{"formula": "clean Ir(111) single-crystal surface", "case": "ordered monolayer of the thiol C2H6S (R-SH → RS* + ½ H2, R = ethyl), surface density 4.49 molecules per nm², 2 in each cell", "xc": "r2SCAN+rVV10 on rev-vdW-DF2 geometries", "remark": "not checked against measurements", "work function of the uncoated surface [eV]": 5.64}
{"formula": "bare Au(111)", "case": "ordered monolayer of the thiol C11H22S (R-SH → RS* + ½ H2, R = undec-10-enyl), 3.92 molecules per nm², 2 per cell", "xc": "BEEF-vdW on rev-vdW-DF2 geometries", "remark": "not checked against measurements; without the herringbone reconstruction", "work function of the uncoated surface [eV]": 5.39}
{"formula": "clean Ru(0001) single-crystal surface", "case": "ordered monolayer of the phosphonic acid C10H6F17O3P (R-PO(OH)2 → RPO3H* + ½ H2, R = 1H,1H,2H,2H-perfluorodecyl), surface density 2.27 molecules per nm², 1 in each cell", "xc": "optB88-vdW on rev-vdW-DF2 geometries", "remark": "not checked against measurements; noisy by about 0.05 eV", "work function of the uncoated surface [eV]": 5.32}
{"formula": "clean Ta(110) single-crystal surface", "case": "ordered monolayer of the alkyne C12H5F17 (R-C≡CH → RCC* + ½ H2, R = 1H,1H,2H,2H-perfluorodecyl), surface density 3.72 molecules per nm², 2 in each cell", "xc": "optB88-vdW on rev-vdW-DF2 geometries", "remark": "not checked against measurements; noisy by about 0.05 eV", "work function of the uncoated surface [eV]": 4.99}
{"formula": "bare β-Mo2N(001)", "case": "ordered monolayer of the thiol C8H18S (R-SH → RS* + ½ H2, R = octyl), 5.54 molecules per nm², 1 per cell", "xc": "optB88-vdW on rev-vdW-DF2 geometries", "remark": "not checked against measurements; r2SCAN+rVV10's magnetism here may be an artefact; noisy by about 0.05 eV", "work function of the uncoated surface [eV]": 4.15}
{"formula": "pristine RuAl(110)", "case": "ordered monolayer of the amine C4H11N (R-NH2 → RNH2*, R = butyl), surface density 3.99 molecules per nm², 1 in each cell", "xc": "optB88-vdW on rev-vdW-DF2 geometries", "remark": "not checked against measurements; r2SCAN+rVV10's magnetism here may be an artefact; noisy by about 0.05 eV", "work function of the uncoated surface [eV]": 4.92}
{"formula": "clean Al(111) single-crystal surface", "case": "ordered monolayer of the thiol C6HF5S (R-SH → RS* + ½ H2, R = pentafluorophenyl), surface density 2.9 molecules per nm², 1 in each cell", "xc": "rev-vdW-DF2", "remark": "not checked against measurements", "work function of the uncoated surface [eV]": 4.22}
{"formula": "pristine TiN(100)", "case": "ordered monolayer of the phosphonic acid C11H25O4P (R-PO(OH)2 → RPO3H* + ½ H2, R = 11-hydroxyundecyl), surface density 4.48 molecules per nm², 2 in each cell", "xc": "optB88-vdW on rev-vdW-DF2 geometries", "remark": "not checked against measurements; noisy by about 0.05 eV", "work function of the uncoated surface [eV]": 3.18}
{"formula": "clean Ni(111) single-crystal surface", "case": "ordered monolayer of the phosphonic acid C11H25O3P (R-PO(OH)2 → RPO3H* + ½ H2, R = undecyl), surface density 3.85 molecules per nm², 1 in each cell", "xc": "optB88-vdW on rev-vdW-DF2 geometries", "remark": "not checked against measurements; noisy by about 0.05 eV", "work function of the uncoated surface [eV]": 5.39}
{"formula": "clean Rh(111) single-crystal surface", "case": "ordered monolayer of the amine C12H27N (R-NH2 → RNH2*, R = dodecyl), surface density 4.6 molecules per nm², 2 in each cell", "xc": "optB88-vdW on rev-vdW-DF2 geometries", "remark": "not checked against measurements; noisy by about 0.05 eV", "work function of the uncoated surface [eV]": 5.47}
{"formula": "pristine RuO2(110)", "case": "ordered monolayer of the phosphonic acid C12H27O3P (R-PO(OH)2 → RPO3H* + H*, R = dodecyl, H* on a surface anion), surface density 5.1 molecules per nm², 2 in each cell", "xc": "optB88-vdW on rev-vdW-DF2 geometries", "remark": "not checked against measurements; r2SCAN+rVV10's magnetism here may be an artefact; noisy by about 0.05 eV", "work function of the uncoated surface [eV]": 5.75}